Computed values

We ran r²SCAN on the Ir_Nb defect in Cr3Si-type triniobium aluminide (1 of 24 replaced) and found that its substitution energy is -1.59 eV. We ran PET-OMAD-S (machine-learned potential) on the (110) face of tetragonal Al3Pt2Rh in P4/mmm (6.2 Å thin film) and found that its E_surf is 1.53 J/m^2. When the (10-10) face of hexagonal Ni4Si2Zr3 in P-62m (16.3 Å thin film) is calculated with r²SCAN, the E_vac − EF is 3.79 eV. We ran SCAN+rVV10 on the Ra_Cs defect in orthorhombic cesium tetrafluoroborate in Pnma (1 of 4 replaced) (remark: doubtful) and found that its net spin magnetization integrated over the cell is 0.500 μB and its highest spin magnetic moment among all atomic sites is 0.061 μB. We ran PBEsol+DMFT on the (11-20) surface of Mn2ZnC in R-3m (5.6 Å film) and found that its highest long-lived on-site d-electron moment in the paramagnetic (PM) phase is 2.876 μB and its maximum short-time (τ = 0) d-shell moment is 3.172 μB. We ran HSE06 on orthorhombic AlGaIn2Sc8 in Imm2 and found that its average volume per atom is 22.1 Å³ per atom. When the Rh_Ta× defect (next to 6 Pt, 2 Rh and 4 Ta) in orthorhombic Pt5RhTa6 in Immm (36-atom cell, μi = μi(pure element)) is calculated with r²SCAN, the formation energy E_f is 0.26 eV. When the (10-10) surface of La3AuAl3Si2 in P-62m (6.2 Å film) is calculated with r²SCAN+SOC, the E_vac − EF is 2.44 eV. We ran PBEsol on HfGeO4 in P4/nbm and found that its ΔHf is -2.71 eV per atom. When monoclinic CaNbO6Sr2 in P21/c is calculated with HSE03, the DOS within ~0.4 eV of EF is 0.751 states/eV per atom. When Ba3Co4Ge4 in I-43m is calculated with r²SCAN, the a-axis lattice constant is 7.665 angstrom. We ran PBEsol on trigonal AgAu2Cu2In4Pd3 in P3m1 and found that its ΔHf is -0.23 eV per atom. When the (001) face of B-tantalum pentoxide (8.0 Å thin film) is calculated with PBEsol, the E_vac − E_CBM is 5.42 eV. Experiment gives Ta2O5 (phase not stated) an electron affinity of 3.3 eV. We ran BEEF-vdW on the (11-20) surface of Y2CuAl3 in P3m1 (8.9 Å film) and found that its E_vac − EF is 4.05 eV. We ran LAK on orthorhombic BiO8SbSc2 in Cmmm (remark: doubtful: it includes the strain energy of another functional's geometry) and found that its ΔHf is -2.44 eV per atom. We ran MACE-MPA-0 (machine-learned potential) on rhombohedral Cu5Rh in R32 and found that its ΔHf is 0.02 eV per atom. We ran vdW-DF3-opt2 on the Na_Ba defect in trigonal barium disilicide in P-3m1 (16.7% Na substitution) and found that its DOS within ~0.4 eV of EF is 0.290 states/eV per atom. We ran LDA on a two-dimensional (2D) nanosheet of CdCl2-type cadmium bromide in R-3m (N = 2 layers) and found that its calculated energy band gap is 2.80 eV. Measurements on bulk CdBr2 (R-3m) find a band gap of 4.5 eV. When tetragonal GeSnTe4 in I-4 is calculated with HSEsol, the calculated energy band gap is 0.26 eV. When the Vac_Cl× defect (next to 1 Cs, 3 K and 2 Rb) in monoclinic Cl4CsK2Rb in P2/m (supercell of 32 atoms) is calculated with HSE06 (remark: doubtful: a hybrid seldom loses a moment, so this one has probably kept a false state from its start), the calculated largest Eg near the Fermi energy is 5.200 eV, the calculated energy gap between occupied and unoccupied states is 0.000 eV, the net spin magnetization integrated over the cell is 0.000 μB and the highest spin magnetic moment among all atomic sites is 0.000 μB. When Mg4SnSe5 in Imm2 is calculated with vdW-DF2 (remark: doubtful), the hole effective mass (harmonic mean over directions) is 2.457 m₀. We ran r²SCAN+D4 on a neutral P-on-Ag antisite in a sheet of Ag2CdP2S6 (33-atom cell) (remark: doubtful) and found that its VBM depth below vacuum is 5.39 eV. We ran r²SCAN+D3(BJ) on a two-dimensional (2D) nanosheet of orthorhombic Se4SnZr in Pmn21 (N = 3 layers) and found that its DOS within ~0.2 eV of EF is 0.186 states/eV per atom. When CaTlInPbBr6 in R3 is calculated with mBEEF, the average volume per atom is 38.2 Å³ per atom. When Ti2NbPd8 in C2/m is calculated with PET-MAD-S 1.6 (machine-learned potential), the ΔHf is -0.56 eV per atom. When the Ag_Mg defect (site 1 of 2) in tetragonal Au4HfMg3 in P4/mmm (1 of 12 replaced) is calculated with r²SCAN+rVV10, the DOS within ~0.4 eV of EF is 0.432 states/eV per atom. When the (001) face of tetragonal C4MoTi4 in I4/m (4.3 Å thin film) is calculated with HSE06 (remark: doubtful: it includes the strain energy of another functional's geometry), the E_surf is 1.83 J/m^2. When the (010) face of orthorhombic Cu3SbTe4 in Pmn21 (14.6 Å thin film) is calculated with LDA, the DOS within ~0.2 eV of EF is 0.566 states/eV per atom. We ran PBEsol on the (001) face of triclinic potassium trichloride in P-1 (7.6 Å thin film) and found that its E_surf is 0.05 J/m^2. When orthorhombic BiS2Sc4Te in Pmmm is calculated with PBEsol, the ΔHf is -1.27 eV per atom. We ran HSE06 on wurtz-stannite Ag2CdS4Sn and found that its ΔHf is -0.44 eV per atom. In the lab, Ag2CdS4Sn (phase not stated) shows a formation enthalpy of -383.3 kJ/mol (298 K). We ran r²SCAN on the Au_Y× defect (8-fold site) in tetragonal Au2RuY3 in P4/mmm (supercell of 24 atoms) and found that its mean outward NN displacement Δr around the defect is 0.080 angstrom and its greatest distance moved by any host atom is 0.103 angstrom.